Formula  System  Method  Remark  Adsorption energy for molecular (undissociated) adsorption, negative if favourable [eV]
amorphous SiO<sub>2</sub> with 4.1×10¹⁴ OH/cm²  WF6 adsorbed on a full inhibitor layer of acetic acid (bound by AcOH + OH* → C2H3O2* + H2O; 3.4 per nm²), less one molecule per cell,, 1.45 nm² cell  HSE06-D3(BJ)//r2SCAN+rVV10  not checked against measurements; one patch of a glass that a learned potential made; the slab has a lower form  -0.42